Within r2SCAN+rVV10, the etch step *HfCl + HCl(g) → *HfCl-Cl + H (on 1 O), where Cl is shared with Hf (HCl splitting its H-Cl bond; once the site has reacted with 1 HCl) on clean (001) facet of m-HfO2 (1.06 nm² cell) (remark: the surface is metastable, as it has a lower form) is found to have a bond length of the newly formed Hf–Cl bond in the product state of 2.54 Å.